GGA-PBEsol predicts that Y2ScNbO7 (Cmcm) (remark: doubtful) has a CBM effective mass of 1.80 m0.
r2SCAN meta-GGA predicts that tetragonal Lu3Co2Zn (P4/mmm, tetragonal) (at the lattice parameters of Y3Co2Zn) has a bulk modulus K of 53 GPa.